First-principles data

SrCrThN4 [P21/m] | r2SCAN | distance to the next valence band 0.00 eV
SrNa<sub>2</sub>I<sub>2</sub>Br<sub>2</sub> [C2/m] | r2SCAN+rVV10 | distance to the next valence band 0.07 eV
MgLiFrTe<sub>2</sub> [I-4m2] | r2SCAN+rVV10 | distance to the next valence band 0.00 eV
AlScMgO<sub>4</sub> [R3m] | r2SCAN | distance to the next valence band 0.19 eV
SeF [P1] | r2SCAN+rVV10 | distance to the next valence band 0.24 eV
Np<sub>3</sub>RbCs<sub>2</sub>O<sub>12</sub> [R-3m] | r2SCAN | distance to the next valence band 0.24 eV
Ag<sub>2</sub>CeCaCl<sub>8</sub> [P2/m] | r2SCAN+rVV10 | distance to the next valence band 0.18 eV
ZnAl2S4 [I-42m] | r2SCAN | distance to the next valence band 0.00 eV
AuSbO<sub>4</sub> [Cc] | r2SCAN | distance to the next valence band 0.17 eV
Re<sub>2</sub>MgBa<sub>4</sub>O<sub>12</sub> [R3m] | r2SCAN | distance to the next valence band 0.08 eV
C6H22N4O16P4Zn4 [P-1] | r2SCAN+rVV10 | distance to the next valence band 0.02 eV
scheelite-type sodium metaperiodate [I4<sub>1</sub>/a] | r2SCAN | distance to the next valence band 0.00 eV
Y2SiBr2 [R-3m] | r2SCAN+rVV10 | distance to the next valence band 0.00 eV
Ba<sub>3</sub>SiSe<sub>5</sub> [Pnma] | r2SCAN+rVV10 | distance to the next valence band 0.00 eV
Li2AgBi3Se6 [C2/m] | r2SCAN | distance to the next valence band 0.24 eV
Ba2H3Cl [P-3m1] | r2SCAN | distance to the next valence band 2.35 eV
Na4Sn2Si3O12 [R-3c] | r2SCAN | distance to the next valence band 0.07 eV
hafnium tungstate [P-3m1] | r2SCAN+rVV10 | distance to the next valence band 0.00 eV
C<sub>14</sub>H<sub>6</sub>Br<sub>2</sub>O<sub>2</sub> [P-1] | r2SCAN+rVV10 | distance to the next valence band 0.11 eV
BiCaF<sub>5</sub> [P2<sub>1</sub>/c] | r2SCAN | distance to the next valence band 0.00 eV
Sn<sub>2</sub>Pt<sub>2</sub>VY [Pmn2<sub>1</sub>] | r2SCAN | distance to the next valence band 0.02 eV
RaSrHfSnO6 [F-43m] | r2SCAN | distance to the next valence band 0.00 eV
Cd<sub>3</sub>O<sub>2</sub> [Cc] | r2SCAN | distance to the next valence band 0.82 eV
Sr<sub>2</sub>TeSe [R-3m] | r2SCAN+rVV10 | distance to the next valence band 0.00 eV
bismuth sesquioxide [P-3m1] | r2SCAN | distance to the next valence band 1.53 eV
CaSnAs<sub>2</sub>O<sub>8</sub> [C2/m] | r2SCAN | distance to the next valence band 0.40 eV
(C4N2S6F4)(AsF6)2 [P-1] | r2SCAN+rVV10 | distance to the next valence band 1.66 eV
CsTlBr2 [R-3m] | r2SCAN+rVV10 | distance to the next valence band 0.77 eV
NaAcP2S6 [P-1] | r2SCAN | distance to the next valence band 0.04 eV
K2HgGeBr6 [R3] | r2SCAN+rVV10 | distance to the next valence band 1.17 eV
PrV<sub>2</sub>O<sub>9</sub>I [Pbcm] | r2SCAN | distance to the next valence band 0.00 eV
PbLiCsBr<sub>4</sub> [P2<sub>1</sub>/m] | r2SCAN+rVV10 | distance to the next valence band 0.02 eV